| crystal | space group | system | functional | remark | γ_surf [J/m²] |
|---|---|---|---|---|---|
| scandium tantalate (001) | C2/m | - | r²SCAN | - | 0.67 |
| BaSn₂S₅ (barium tin sulfide) | Pccn | (112) surface | r²SCAN | - | 0.36 |
| In₄Sb₂Se₉ (102) | P2₁/m | - | r²SCAN+rVV10 | perhaps lowered by a distortion | 0.39 |
| Mg-Ti-Pt compound MgTiPt₂ | P4/mmm | (001) surface | r²SCAN | - | 1.77 |